RPBE predicts that Zn at the (10-13)[1-210] symmetric tilt grain boundary in hcp Ru (one solute atom per 0.67 nm²) (remark: the same calculation in r2SCAN missed its lab check) has a minimum segregation energy over all sites, relative to a substitutional site in bulk Ru (negative if bound) of -0.60 eV.